First-principles data

At the HSE06 on r2SCAN+rVV10 geometries level, a vacuum-separated Hf0.5Zr0.5O2 (010) slab containing 6 cation planes and constructed from the non-centrosymmetric orthorhombic structure (space group Pca2_1) (polar along c, Hf and Zr ordered in alternate layers, after adsorption of 4 H2O on each face of the 27 Å² cell) (remark: not checked against measurements; some molecules are loosely bound and turn easily; sensitive to the arrangement of H; the k-mesh can miss a band edge) shows an E_ea relative to the bulk conduction-band edge (mean of both sides) of 2.90 eV. According to r2SCAN+rVV10, a freestanding (111)-oriented film of cubic ZrO2 (P-43m, 5 cation layers thick) (adsorbate-free, no symmetry breaking allowed) (remark: not checked against measurements; keeps its phase only while its symmetry is held; the k-mesh can miss a band edge) has a bulk-referenced EA on the higher-vacuum-level side of the slab of 3.03 eV and an electron affinity (EA) based on the bulk conduction band edge, on the side where the vacuum level is lower of 2.96 eV.